| compound | space group | system | theory | result |
|---|---|---|---|---|
| Ag2Au | I4/mmm | on the lattice of Pd2Au | DFT (PBEsol) | lowest ω_opt(Γ) (< 0 if imaginary) 104.5 1/cm |
| Rb3K3OSe2 | Fmm2 | on the lattice of Rb3K3OTe2 | r²SCAN+D3(BJ)-ATM | lowest ω_opt(Γ) (< 0 if imaginary) -43.36 1/cm; ⟨ε_∞⟩ 3.671; mean long-wavelength refractive index 1.916 |
| enargite-type Cu₃PS₄ | - | +1.6% biaxial strain in the (001) plane, other dimensions held | DFT (PBEsol) | lowest ω_opt(Γ) (< 0 if imaginary) 67.30 1/cm |
| Ag₂RaCl₆ | Immm | - | PET-MAD-S 1.6 (machine-learned potential) | lowest ω_opt(Γ) (< 0 if imaginary) 42.77 1/cm |